DFT results

crystal & system & functional & remark & length of the new Hf-N bond in the product [Å] \\
\hline
amorphous Si2N2O (1.7 NH2/nm², 3.4 OH/nm², 3.4 NH/nm²) & reaction N-H* + Hf(OtBu)4 → N-Hf(OtBu)3* + tBuOH (Hf(OtBu)4 = tetrakis(tert-butoxo)hafnium), 1.18 nm² supercell & r2SCAN+rVV10 & its edge-sharing tetrahedra may be unusually reactive; one patch of a glass that a learned potential made; the slab has a lower form & 2.05 \\
aminated monoclinic HfO2(001), with 3.8 bridging NH2 and 3.8 bridging OH per nm² & reaction N-H* + Hf(NMe2)4 → N-Hf(NMe2)3* + HNMe2 (Hf(NMe2)4 = tetrakis(dimethylamido)hafnium), 1.06 nm² cell & r2SCAN+rVV10 & the slab has a lower form & 2.12 \\